Calculated properties

MACE-MPA-0+D3(BJ) (machine-learned potential) run on chloromagnesite (MgCl2), at a pressure of 1 GPa finished: lowest zone-center optical phonon frequency (negative if imaginary) = 159.5 cm⁻¹
GGA-PBEsol run on Sn13Si3 (space group P3m1) finished: density = 5.312 g cm⁻³, mean nearest-neighbour distance = 2.716 angstrom, unit-cell edge length a = 4.468 angstrom, length of lattice vector c = 29.43 angstrom, average distance from the Sn site to its 4 nearest neighbors = 2.773 angstrom
GGA-PBEsol run on Pb2TiNbO6 (space group Amm2) finished: formation energy from the elements = -2.2 eV atom⁻¹
MACE-MPA-0 (machine-learned potential) run on ScGaAl2O6 (space group P-3m1) finished: lowest zone-center optical phonon frequency (negative if imaginary) = 110.7 cm⁻¹